Simulation summary

| Crystal | Symmetry | System | Theory | Remark | Result |
|---|---|---|---|---|---|
| Cs2Rb2OBr2 | I4/mmm | - | GGA-PBEsol | doubtful | hole effective mass (harmonic mean over directions) 1.227 m₀ |
| rhombohedral zirconium selenide ZrSe$_2$ | R-3m, #166 | nanosheet, 1 layer | TASK | - | hole effective mass (harmonic mean over directions) 0.227 m₀ |
| rhombohedral zinc thallium indium selenide Zn$_3$TlInSe$_6$ | R3, #146 | - | BEEF-vdW | - | hole effective mass (harmonic mean over directions) 0.200 m₀; ΔE$_{mix}$ vs. R3 Zn$_3$In$_2$Se$_6$ and R3 Zn$_3$Tl$_2$Se$_6$ 0.407 meV per atom |
| triclinic ZnAs$_2$F$_{12}$ | P-1, #2 | - | DFT-LDA | doubtful | hole effective mass (harmonic mean over directions) 7.825 m₀ |
| hexagonal cesium zinc arsenide CsZnAs | P-6m2, #187 | - | PBEsol+D3 | doubtful: the gap is so narrow that the bands may be inverted | hole effective mass (harmonic mean over directions) 0.153 m₀ |
| Sb$_2$Se$_3$ | - | nanosheet | r2SCAN+D4 | - | hole effective mass (harmonic mean over directions) 0.527 m₀ |
| trigonal YSnSbO$_6$ | P-31m, #162 | - | mBJ | doubtful | hole effective mass (harmonic mean over directions) 6.494 m₀ |
| cubic cesium rubidium vanadium nitride CsRbV$_2$N$_4$ | F-43m, #216 | - | vdW-DF-cx | doubtful | hole effective mass (harmonic mean over directions) 0.258 m₀ |
| Ac4SiGeI4 | P2/m, #10 | - | rev-vdW-DF2 | doubtful | hole effective mass (harmonic mean over directions) 0.408 m₀ |
| monoclinic magnesium vanadium chloride MgV$_2$Cl$_6$ | C2/m, #12 | - | rVV10 | not the ground state; doubtful | hole effective mass (harmonic mean over directions) 5.827 m₀ |
| monoclinic Mg$_4$TeSeCl$_4$ | C2/m, #12 | - | r2SCAN+D3(BJ) | - | hole effective mass (harmonic mean over directions) 0.411 m₀; G$_{VRH}$ 19.16 GPa; isotropic Young's modulus in the Voigt–Reuss–Hill (VRH) scheme 47.68 GPa; ΔE$_{mix}$ vs. P-3m1 Mg$_2$TeCl$_2$ and P-3m1 Mg$_2$SeCl$_2$ 14.65 meV per atom; Poisson's ratio from the Hill-averaged bulk and shear moduli 0.244 |
| monoclinic strontium magnesium sulfide SrMg$_5$S$_6$ | C2/m, #12 | - | GGA-PBEsol | - | hole effective mass (harmonic mean over directions) 0.499 m₀ |
| monoclinic B$_4$PAs$_2$Sb | Cm, #8 | - | TPSS | - | hole effective mass (harmonic mean over directions) 0.247 m₀ |
| monoclinic Mo$_2$S$_3$Te | C2/m, #12 | nanosheet, 3 layers | rVV10 | - | hole effective mass (harmonic mean over directions) 0.773 m₀ |
| orthorhombic barium strontium tin oxide BaSrSn$_2$O$_4$ | Pmm2, #25 | - | GGA-PBEsol | - | hole effective mass (harmonic mean over directions) 1.496 m₀; max. Γ phonon freq. (computed cell) 656.4 cm-1; ΔE$_{mix}$ vs. Pmmn SrSnO$_2$ and Pmmn BaSnO$_2$ 12.87 meV per atom |
| CsRb3Mg4P4 | I4mm | - | TASK | doubtful | hole effective mass (harmonic mean over directions) 0.883 m₀ |